compound, system, method, remark, result
amorphous SiO2 of low density, "reaction Si-O + NH3 → Si-NH2 + H-O of one molecule with one Si-O bond, at one 1.63 Å bond picked as typical, with the attacked Si bonded to 4 O, and the leaving O to 2 Si at an angle of 127° to the bond", r2SCAN on r2SCAN+rVV10 geometries, "barely checked against measurements; the glass is a bond-switching model; probably about 0.2 eV too low, to judge by coupled cluster on molecules", energy of the transition state with respect to the separated reactants (free molecule and glass) 2.13 eV
F-terminated Si(111) with one F per top-layer Si atom, "etch step (*Si)SiF3 + Cl(g) → *Si• + SiClF3(g) (Cl• breaking the last Si-Si back bond; once the site has reacted with 2 F2), cell area 1.15 nm²", HSE06-D3(BJ)//r2SCAN+rVV10 with a CCSD(T) cluster correction, this method missed its lab check on barriers; an adsorbed atom starts beneath the surface; its electronic state is in doubt; semilocal DFT tends to lower or remove radicals' barriers; without the halogen atom's spin-orbit coupling, transition-state energy relative to the separated reactants 0.37 eV
a-SiBCN containing 8 at.% H (Si28B24N54C8H10 cell), "reaction B-C + CH3OH → B-OCH3 + H-C of one molecule with one B-C bond, single bond of length 1.53 Å chosen for a low saddle-point energy, nearest neighbours 2 N and 1 C for the attacked B, 2 B and 2 Si for the leaving C, angles to the bond at the latter 86°, 113° and 129°", rev-vdW-DF2 on r2SCAN+rVV10 geometries, "barely checked against measurements; the glass is a bond-switching model; this glass's gap and easiest reactions may be those of defects; probably about 0.2 eV too low, to judge by coupled cluster on molecules", energy of the transition state with respect to the separated reactants (free molecule and glass) 1.03 eV; ETS − E(lowest state of the molecule beside the bond) 1.43 eV
porous organosilica glass (SiCOH) with Me/Si = 2/3 (simulation cell: Si27C18O45H54), "reaction Si-CH3 + H2S → Si-SH + CH4 of one molecule with one Si-CH3 bond, attack on Si bonded to 3 O and 1 C, cleaving one 1.84 Å bond to C that carries 3 H and 1 Si, at 111°, 111° and 111° to that bond, site chosen for low TS energy", PBE0-D3(BJ) on r2SCAN+rVV10 geometries, "barely checked against measurements; the glass is a bond-switching model; probably about 0.2 eV too low, to judge by coupled cluster on molecules", energy of the transition state with respect to the separated reactants (free molecule and glass) 2.13 eV; ETS − E(lowest state of the molecule beside the bond) 2.56 eV
"Si28B6P4O75 glass (a borophosphosilicate with Si, B and P in the atomic proportions 14:3:2)", "reaction B-O + CH3OH → B-OCH3 + H-O of one molecule with one B-O bond, at a representative 1.36 Å B–O bond, attacked B coordinated by 3 O, leaving O by 1 B and 1 Si, B–O–Si angle 139°", rev-vdW-DF2 on r2SCAN+rVV10 geometries, "barely checked against measurements; the glass is a bond-switching model; probably about 0.2 eV too low, to judge by coupled cluster on molecules", energy of the transition state with respect to the separated reactants (free molecule and glass) 1.32 eV
amorphous phase of GeSe2, "reaction Se-Se + HCl → Se-Cl + H-Se of one molecule with one Se-Se bond, bond length 2.35 Å at one typical site, Se under attack bonded to 1 Se and 1 Ge, leaving Se to 1 Se and 1 Ge, inclined 96° to the bond", r2SCAN on r2SCAN+rVV10 geometries, "barely checked against measurements; a learned potential made the glass; other bonds change too; probably about 0.2 eV too low, to judge by coupled cluster on molecules; the highest of 2 saddles; the attacked bond doesn't fully break", energy of the transition state with respect to the separated reactants (free molecule and glass) 1.60 eV; ETS − E(lowest state of the molecule beside the bond) 1.59 eV
amorphous silicon oxycarbide with 9% C and no H (modelled as Si42C10O64), "reaction Si-C + CH3OH → Si-OCH3 + H-C of one molecule with one Si-C bond, at one 2.05 Å bond picked for a low transition state, with the attacked Si bonded to 2 O and 2 C, and the leaving C to 4 Si at angles of 100°, 101° and 113° to the bond", PBE0-D3(BJ) on r2SCAN+rVV10 geometries, "barely checked against measurements; the glass is a bond-switching model; probably about 0.2 eV too low, to judge by coupled cluster on molecules", energy of the transition state with respect to the separated reactants (free molecule and glass) 0.30 eV; ETS − E(lowest state of the molecule beside the bond) 0.81 eV
amorphous phase of GeS2, "reaction S-S + CH3OH → S-OCH3 + H-S of one molecule with one S-S bond, at one 2.06 Å bond picked for a low product, with the attacked S bonded to 1 S and 1 Ge, and the leaving S to 1 S and 1 Ge at an angle of 95° to the bond", rev-vdW-DF2 on r2SCAN+rVV10 geometries, "barely checked against measurements; a learned potential made the glass; probably about 0.2 eV too low, to judge by coupled cluster on molecules; the highest of 2 saddles", energy of the transition state with respect to the separated reactants (free molecule and glass) 2.52 eV; ETS − E(lowest state of the molecule beside the bond) 2.88 eV